Calculated properties

Q: What does r2SCAN meta-GGA give for hexagonal C2 In1 Nb4 P1 [#187]?
A: The theoretical density is 7.595 g cm⁻³, the mean nearest-neighbour (NN) spacing is 2.350 angstrom, the lattice parameter a is 3.249 angstrom, the unit-cell parameter c is 12.95 angstrom and the average distance from the In site to its 6 nearest neighbors is 3.049 angstrom.

Q: What does r2SCAN+D3(BJ) give for rhombohedral Se6 Ti2 Zr1 [#148]?
A: The theoretical density is 5.283 g cm⁻³, the mean nearest-neighbour (NN) spacing is 2.573 angstrom, the lattice parameter a is 6.283 angstrom, the unit-cell parameter c is 18.23 angstrom and the average distance from the Zr site to its 6 nearest neighbors is 2.663 angstrom.

Task: estimate the r2SCAN meta-GGA result for tetragonal Al4 As1 P2 Sb1 [#121].
Answer: theoretical density 3.291 g cm⁻³, mean nearest-neighbour (NN) spacing 2.441 angstrom, lattice parameter a 5.699 angstrom, unit-cell parameter c 11.39 angstrom and average distance from the Al site to its 4 nearest neighbors 2.470 angstrom

Q: What does r2SCAN meta-GGA give for HgIn4As4O [R3m]?
A: The theoretical density is 6.127 g cm⁻³, the mean nearest-neighbour (NN) spacing is 2.496 angstrom, the lattice parameter a is 4.259 angstrom, the unit-cell parameter c is 50.49 angstrom and the average distance from the O site to its 4 nearest neighbors is 2.430 angstrom.

Task: estimate the DFT (PBEsol) result for monoclinic F1 H1 K1 [#12].
Answer: theoretical density 1.909 g cm⁻³, mean nearest-neighbour (NN) spacing 1.877 angstrom, lattice parameter a 5.224 angstrom, b 5.212 angstrom, cell angle beta (conventional cell) 97.21 deg and average distance from the K site to its 5 nearest neighbors 2.612 angstrom

Task: estimate the r2SCAN meta-GGA result for w-boron arsenide.
Answer: theoretical density 5.197 g cm⁻³, mean nearest-neighbour (NN) spacing 2.067 angstrom, lattice parameter a 3.367 angstrom, unit-cell parameter c 5.578 angstrom and average distance between As and its 4 nearest neighbours 2.072 angstrom
As measured, BAs (zincblende, F-43m) has a density of 5.22 g/cm³ (300 K).

Q: What does r2SCAN+D3(BJ) give for trigonal Ge1 In2 Sn1 Te6 [#157]?
A: The theoretical density is 5.939 g cm⁻³, the mean nearest-neighbour (NN) spacing is 2.715 angstrom, the lattice parameter a is 7.240 angstrom, the unit-cell parameter c is 7.308 angstrom, the average distance between Ge and its 4 nearest neighbours is 2.584 angstrom and the average distance between Sn and its 4 nearest neighbours is 2.697 angstrom.

Q: What does r2SCAN meta-GGA give for tetragonal Hf1 Ni4 [#87]?
A: The theoretical density is 11.17 g cm⁻³, the mean nearest-neighbour (NN) spacing is 2.449 angstrom, the lattice parameter a is 5.797 angstrom, the unit-cell parameter c is 3.656 angstrom and the average distance from the Hf site to its 12 nearest neighbors is 2.623 angstrom.

Task: estimate the r2SCAN meta-GGA result for monoclinic Co2 Fe1 Ga3 In1 [#12] (remark: doubtful).
Answer: theoretical density 8.205 g cm⁻³, mean nearest-neighbour (NN) spacing 2.480 angstrom, lattice parameter a 5.914 angstrom, b 8.349 angstrom, unit-cell parameter c 4.934 angstrom and cell angle beta (conventional cell) 124.2 deg

Q: What does DFT (PBEsol) give for Ge2SnTeS3 [Cm]?
A: The theoretical density is 4.856 g cm⁻³, the mean nearest-neighbour (NN) spacing is 2.585 angstrom, the lattice parameter a is 14.53 angstrom, the b is 3.785 angstrom, the unit-cell parameter c is 6.603 angstrom and the cell angle beta (conventional cell) is 113.2 deg.

Q: What does HSE06 hybrid DFT give for triclinic Br1 Cl5 Li2 Sn2 [#1]?
A: The theoretical density is 3.102 g cm⁻³, the mean nearest-neighbour (NN) spacing is 2.518 angstrom, the lattice parameter a is 6.933 angstrom, the b is 7.182 angstrom, the unit-cell parameter c is 7.301 angstrom and the average distance from the Sn site to its 6 nearest neighbors is 3.000 angstrom.

Q: What does r2SCAN meta-GGA give for tetragonal As4 Ca2 Ge1 Sn1 [#82]?
A: The theoretical density is 4.288 g cm⁻³, the mean nearest-neighbour (NN) spacing is 2.571 angstrom, the lattice parameter a is 6.962 angstrom, the unit-cell parameter c is 9.128 angstrom and the average distance from the Ca site to its 4 nearest neighbors is 2.956 angstrom.

Q: What does r2SCAN meta-GGA give for monoclinic Be2 Cd2 S3 Se1 [#6]?
A: The theoretical density is 4.344 g cm⁻³, the mean nearest-neighbour (NN) spacing is 2.220 angstrom, the lattice parameter a is 5.436 angstrom, the b is 3.783 angstrom, the unit-cell parameter c is 7.770 angstrom and the cell angle beta (conventional cell) is 90.49 deg.

Task: estimate the r2SCAN+D3(BJ) result for rhombohedral Br6 In2 Ra1 [#146].
Answer: theoretical density 4.312 g cm⁻³, mean nearest-neighbour (NN) spacing 2.663 angstrom, lattice parameter a 7.330 angstrom, unit-cell parameter c 23.21 angstrom and average distance from the In site to its 4 nearest neighbors 2.620 angstrom

Q: What does HSE06 hybrid DFT give for monoclinic Hg1 In2 Se1 Te3 [#8]?
A: The theoretical density is 6.112 g cm⁻³, the mean nearest-neighbour (NN) spacing is 2.721 angstrom, the lattice parameter a is 8.795 angstrom, the b is 8.661 angstrom, the unit-cell parameter c is 6.366 angstrom and the cell angle beta (conventional cell) is 91.66 deg.

Q: What does r2SCAN meta-GGA give for cubic Ga4 In1 Mg1 O8 [#216]?
A: The theoretical density is 5.808 g cm⁻³, the mean nearest-neighbour (NN) spacing is 2.025 angstrom, the lattice parameter a is 8.547 angstrom, the average distance between Ga and its 4 nearest neighbours is 2.017 angstrom and the average distance between In and its 4 nearest neighbours is 2.104 angstrom.